{"compound": "aqueous oxidation of the Si-Ge bond in SiH2(OH)-GeH3, a cluster model of SiGe, by peracetic acid with HF", "system": "multi-step oxidation pathway, 3 extra explicit waters, 1 mol L⁻¹ pre-associated etchant", "method": "ωB97M-V/C-PCM//B3LYP-D4", "remark": "this method missed its lab check", "G(reactant complex) − G(separated reactants) at 25 °C [kJ mol⁻¹]": 31.5, "free energy of TS1 with respect to the isolated reactants at 25 °C (Si–F formation with 5 H transfers) [kJ mol⁻¹]": 76.2, "Gibbs free energy of the first intermediate (adduct) relative to the separated reactants at 25 °C [kJ mol⁻¹]": 13.3, "Gibbs free energy of TS2 (Si–O bond formation with H transfer) relative to the separated reactants at 25 °C [kJ mol⁻¹]": 75.1, "ΔG(separated reactants → adduct Int2) at 25 °C [kJ mol⁻¹]": 73.5, "Gibbs energy of the third transition state relative to the separated reactants (Ge-O forms, Si-Ge breaks and O-O breaks, 25 °C) [kJ/mol]": 92.5}
{"compound": "a-InGaO (In:Ga = 3:1)", "system": "O atom (bonded to 3 In at 2.03 to 2.16 Å), defect-free, melt-quenched sample 6", "method": "r2SCAN", "remark": "such values missed their lab check; a learned potential made the glass", "¹⁷O C_Q [MHz]": 5.89, "EFG asymmetry parameter η": 0.30}
{"compound": "wurtzite GaN", "system": "F-on-N substitution next to a Sc-on-Ga substitution (F(N)–Sc(Ga)), most stable geometry for each charge state", "method": "HSE06", "remark": "it may have changed its form; not checked against measurements", "formation energy at +2% (001) biaxial strain relative to the unstrained crystal, q = 0 [meV]": -468}
{"compound": "H-MoTe2 monolayer on a polar monolayer of CuBiP2S6", "system": "√3×√3 on 1×1 cells, rotated by 30°, the polar layer strained to fit, the polar layer's dipole towards H-MoTe2, which lies on its side with the Cu", "method": "rev-vdW-DF2", "remark": "not checked against measurements; sensitive to the choice of valence shells", "interlayer E_bind [meV/Å²]": 20.71, "spacing of the atomic planes bounding the van der Waals gap [Å]": 3.300}